{"formula": "CaRhO6Br", "sg": "P312", "case": "-1.2% biaxial strain in the (0001) plane", "xc": "HSE", "average volume per atom [Å^3/atom]": 12}
{"formula": "Ni4Au2CuAgPb8", "sg": "C2/m", "case": "at 1 GPa", "xc": "MACE-MPA-0 (machine-learned potential)", "average volume per atom [Å^3/atom]": 22}